Computed values

Calculations on an N atom (bonded to 2 C and Hf) of intact adsorbed Hf(NMe2)4 on a-InGaZnO$_{4}$ with OH coverage of 6.9 nm⁻² (coverage 0.86 per nm²) with r2SCAN ΔSCF on r2SCAN+rVV10 geometries (remark: not checked against measurements; one small patch, and a learned potential made the glass; the surface is metastable, as it has a lower form) yield a N 1s binding energy shift relative to N bonded to 2 C and one Hf in gas-phase TDMAH of -0.62 eV, a nitrogen 1s chemical shift (initial-state part, relative to nitrogen bonded to 2 C and Hf in TDMAH vapour) of 0.17 eV and a N 1s final-state shift referenced to N bonded to 2 C and Hf in gaseous TDMAHf of -0.79 eV.
With PBEsol ΔSCF on r2SCAN geometries, we obtain for the complex formed by N on the O site and the O vacancy (N$_{\mathrm{O}}$–V$_{\mathrm{O}}$) in monoclinic ZrO$_{2}$ (space group P2$_{1}$/c, No. 14) (charge +1, on the O site with 3 Zr at 2.05 to 2.16 Å and the O site with 4 Zr at 2.15 to 2.27 Å, atom: N with 4 Zr at 2.08 to 2.30 Å and 1 O at 2.67 Å, part of the defect) (remark: such values missed their lab check) a N 1s binding energy minus that of nitrogen substituting for oxygen in charge state -1 of 0.75 eV.